Computed values

2H-TaTe$_{2}$
functional: r²SCAN+rVV10
volumetric mass density: 8.910 g/cm^3
⟨d$_{NN}$⟩: 2.794 Å
a-axis length: 3.690 Å
⟨d$_{NN}$⟩ (Ta site, 6-fold coordination): 2.794 Å
experiment: TaTe2 (monoclinic, C2/m): density = 9.4 g/cm³ (298 K)

sphalerite (ZnS), [110] axis strained uniaxially by +3%
functional: r²SCAN
volumetric mass density: 4.094 g/cm^3
⟨d$_{NN}$⟩: 2.335 Å
minimum distance from S to its nearest neighbors: 2.335 Å
largest S–ligand distance in the first coordination shell: 2.350 Å
mean ε$_{trans}$: -0.902 %
experiment: unstrained ZnS (sphalerite, F-43m): density = 4.1 g/cm³

Cu2In (Cmcm)
functional: r²SCAN
volumetric mass density: 8.946 g/cm^3
⟨d$_{NN}$⟩: 2.580 Å
a-axis length: 8.823 Å
b-axis lattice constant: 4.726 Å
unit cell dimension c: 4.307 Å
minimum nearest-neighbour distance for Cu: 2.521 Å

TlCdRhI$_{6}$ (P312)
functional: HSE
volumetric mass density: 5.405 g/cm^3
⟨d$_{NN}$⟩: 2.809 Å
a-axis length: 7.399 Å
unit cell dimension c: 7.654 Å
⟨d$_{NN}$⟩ (I site, 2-fold coordination): 2.833 Å

YPd$_{7}$ (Fm-3m)
functional: r²SCAN
volumetric mass density: 10.83 g/cm^3
⟨d$_{NN}$⟩: 2.827 Å
a-axis length: 7.996 Å
⟨d$_{NN}$⟩ (Y site, 12-fold coordination): 2.827 Å

LuGeTe3 (P-31m)
functional: rVV10
volumetric mass density: 6.262 g/cm^3
⟨d$_{NN}$⟩: 2.696 Å
a-axis length: 7.318 Å
unit cell dimension c: 7.209 Å
⟨d$_{NN}$⟩ (Lu site, 6-fold coordination): 3.084 Å

Hf$_{3}$MoRu$_{2}$ (P4/mmm)
functional: r²SCAN
volumetric mass density: 13.35 g/cm^3
⟨d$_{NN}$⟩: 2.812 Å
a-axis length: 3.242 Å
unit cell dimension c: 9.859 Å
mean first-shell distance ⟨R⟩ for the Hf site: 2.969 Å

KSbS2 (P-3m1)
functional: r²SCAN
volumetric mass density: 3.549 g/cm^3
⟨d$_{NN}$⟩: 2.894 Å
a-axis length: 4.022 Å
unit cell dimension c: 7.515 Å
⟨d$_{NN}$⟩ (Sb site, 6-fold coordination): 2.789 Å
experiment: KSbS2 (monoclinic, C2/c): density = 3.26 g/cm³ (X-ray density)

hexagonal Co$_{2}$Ge
functional: r²SCAN
volumetric mass density: 9.448 g/cm^3
⟨d$_{NN}$⟩: 2.346 Å
a-axis length: 3.956 Å
unit cell dimension c: 4.941 Å
mean first-shell distance ⟨R⟩ for the Co site: 2.539 Å
experiment: density = 8.91 g/cm³ (hexagonal), a = 3.917, c = 5.045 Å (NiAs type)

WCu$_{3}$ (P6$_{3}$/mmc)
functional: r²SCAN
volumetric mass density: 12.35 g/cm^3
⟨d$_{NN}$⟩: 2.562 Å
a-axis length: 5.308 Å
unit cell dimension c: 4.129 Å
⟨d$_{NN}$⟩ (Cu site, 12-fold coordination): 2.610 Å

ZnHgSe$_{2}$ (Cmmm)
functional: r²SCAN
volumetric mass density: 6.438 g/cm^3
⟨d$_{NN}$⟩: 2.506 Å
a-axis length: 9.834 Å
b-axis lattice constant: 10.66 Å
unit cell dimension c: 4.172 Å
average nearest-neighbor distance around Hg (CN = 4): 2.672 Å

PtPd$_{2}$Au (P4/mmm)
functional: r²SCAN
volumetric mass density: 16.09 g/cm^3
⟨d$_{NN}$⟩: 2.794 Å
a-axis length: 3.999 Å
unit cell dimension c: 3.903 Å
⟨d$_{NN}$⟩ (Au site, 12-fold coordination): 2.805 Å

Au2Sn (I4/mmm)
functional: GGA-PBEsol
volumetric mass density: 14.64 g/cm^3
⟨d$_{NN}$⟩: 2.807 Å
a-axis length: 3.708 Å
unit cell dimension c: 8.461 Å
⟨d$_{NN}$⟩ (Sn site, 10-fold coordination): 2.948 Å

fluorite-type PtSn$_{2}$, biaxially strained by +1.2% in the (110) plane
functional: r²SCAN
volumetric mass density: 10.43 g/cm^3
⟨d$_{NN}$⟩: 2.802 Å
minimum distance from Pt to its nearest neighbors: 2.802 Å
largest Pt–ligand distance in the first coordination shell: 2.833 Å
lattice strain perpendicular to the (110) planes: -1.380 %

HfZrTiSe6 (P312)
functional: r²SCAN+rVV10
volumetric mass density: 5.995 g/cm^3
⟨d$_{NN}$⟩: 2.601 Å
a-axis length: 6.414 Å
unit cell dimension c: 6.153 Å
average nearest-neighbor distance around Ti (CN = 6): 2.582 Å
average nearest-neighbor distance around Zr (CN = 6): 2.679 Å

HfPb$_{2}$GeO$_{8}$ (Immm)
functional: r²SCAN
volumetric mass density: 8.800 g/cm^3
⟨d$_{NN}$⟩: 1.988 Å
a-axis length: 6.426 Å
b-axis lattice constant: 6.820 Å
unit cell dimension c: 6.834 Å
⟨d$_{NN}$⟩ (Pb site, 6-fold coordination): 2.159 Å